DFT results

Within r²SCAN with HSE06 band edges, Tm on Ca's site in CaSc2TiO6 (R3) (remark: further charges may be stable) is found to have a full width at half maximum of the emission band at room temperature for hole capture at charge 0 of 0.64 eV.
Within r²SCAN, the (100) surface of Rh2CuGa (Fm-3m) (ending in 2 Rh over CuGa) is found to have a work function of 4.32 eV.
A (001) slab of tetragonal ordered MgSn0.5Ge0.5P2 (I-4) (terminated by half a plane of P, with MgSn beneath, from the bulk band edges) was studied in HSE06, where its ionization potential (IP) equals 5.89 eV.
A (110) slab of orthorhombic Ba2F5 (Ibam) (F-terminated, with Ba beneath) was studied in r²SCAN, where its outward shift δz of outer F atoms with respect to mid-slab equals 0.05 Å.
Within r²SCAN with HSE06 band edges, B vacancy in Ca4LaO(BO3)3 (Cm) (site 4b at 0.31 0.2 0.76, in the growth that favours it most) (remark: further charges may be stable) is found to have a defect formation energy at the valence band maximum (q = +2) of 0.82 eV, a defect formation energy at the valence band maximum (q = +1) of 1.45 eV, a defect formation energy at the valence band maximum (q = 0) of 3.35 eV, a defect formation energy at the valence band maximum (q = -1) of 5.11 eV, a defect formation energy at the valence band maximum (q = -2) of 7.92 eV and a defect formation energy at the valence band maximum (q = -3) of 10.49 eV.
Zr incorporated on the Ac sublattice in monoclinic Rb3Ac2BiS6 (C2/m) was studied in r²SCAN+rVV10 with HSE06 band edges (remark: further charges may be stable), where its unpaired electron count at charge +1 equals 0.00, its unpaired electron count at charge 0 equals 1, its unpaired electron count at charge -2 equals 1 and its unpaired electron count at charge -3 equals 0.00.
A native Rb interstitial in orthorhombic Rb2Pt(CN)4 (Imma) (assuming phase equilibrium with the bulk decomposition products) was studied in r²SCAN with HSE06 band edges (remark: further charges may be stable), where its formation energy (E_F = E_g/2) equals -1.37 eV.
Within r²SCAN, a (10-10) slab of hexagonal Hf2S (P6_3/mmc) (terminated by half a plane of S, with Hf beneath) is found to have a directionally averaged tensile surface stress of 1.0 N/m.
The (100) surface of La3Pt4Ga4 (Immm) (ending in La3Pt4Ga4 over La3Pt4Ga4) was studied in r²SCAN, where its work function equals 3.72 eV.
Within r²SCAN+U, a (0001) slab of trigonal ordered Ba0.5Sr0.5Fe2O4 (P-31m) (terminated by half a plane of Sr, with 3 O beneath) is found to have a local moment on the iron atoms nearest the surface of 3.62 μB.
A (010) slab of diopside (CaMgSi2O6) (C2/c) (terminated by half a plane of O, with Ca beneath, from the bulk band edges) was studied in r²SCAN, where its ionization potential (IP) equals 7.65 eV.
Within r²SCAN, a random alloy of LaRh0.5Pt0.5 (Cmcm) is found to have a ΔE_f of -1.03 eV per atom.